Computed values

compound & symmetry & case & method & mean distance to the nearest neighbour [Å] & shortest distance from Se to its first shell of neighbours [Å] & longest distance from Se to its first shell of neighbours [Å] \\
\hline
rock-salt magnesium selenide & Fm-3m, cubic & +1.5% [110] uniaxial strain, lateral dimensions fixed & PBE & 2.754 & 2.754 & 2.775 \\